slab model of the monoclinic Hf0.5Zr0.5O2 (111) surface (P21/c, free-standing, 5 cation layers), hafnium and zirconium occupying alternate planes, 3 NH3 added to each face of the 49 Å² cell / LDA on r2SCAN+rVV10 geometries (remark: not checked against measurements; sensitive to the arrangement of H) / abs. face-to-face vacuum-level offset: 0.00 eV